Computed values

Compound	System	Theory	Remark	Result
delta-AuSn	(101̄0) surface orientation, in-plane transport direction orthogonal to [1̄21̄0], no grain boundaries, purely diffuse surface scattering	r2SCAN + a Boltzmann size-effect model	not checked against measurements; its bulk resistivity comes from a calculation that missed its lab check	line resistivity at 295 K (5 nm CD, aspect ratio 1) 45.5 μΩ-cm; line resistivity at 295 K (10 nm CD, aspect ratio 1) 29.3 μΩ-cm; line resistivity at 295 K (20 nm CD, aspect ratio 1) 21.0 μΩ-cm
initially bare Pt(110), after adsorbing 18.4 Cl per nm²	removal of one surface atom as Pt(g), 0.87 nm² cell	rev-vdW-DF2//r2SCAN+rVV10	not checked against measurements; a rebuilt layer, which a real surface needn't reach; an upper bound	ΔE_rem (minimum over sites found, any ligands supplied by the surface) 5.94 eV
aqueous cleavage of the Si-Si bond of SiH-Si across the dimer of a nine-atom cage cut from Si(100) and capped with H (a cluster model of silicon) by water	direct reaction in pure water with 3 more waters included explicitly, no intermediate adduct	r2SCAN-D4/SMD//B3LYP-D4	this method missed its lab check	activation free energy at 25 °C (largest rise from the reactants or any earlier minimum) 91.8 kJ/mol; per-bond log10 TST rate (rate in s⁻¹) in water alone at T = 25 °C -3.3
bare Ru(0001) surface	surface Ru atom (bonded to 9 Ru, and to C of the adsorbate; level with the adsorbate-free surface's top heavy atom; one of 6 alike) beside reacted InMe3 (split into CH3In (on Ru) and 2 × CH3 (on Ru)), adsorbate coverage of 0.99 per nm²	r2SCAN ΔSCF on r2SCAN+rVV10 geometries	its lab check passed, but had no case like this; other products may be lower	BE(Ru 3d5/2) relative to the Fermi edge with single-line experimental calibration 279.77 eV; ΔBE(Ru 3d5/2) vs. the substrate peak -0.22 eV; initial-state contribution to the Ru 3d5/2 core-level shift relative to the substrate peak -0.17 eV; final-state contribution to the Ru 3d5/2 core-level shift relative to the substrate peak -0.05 eV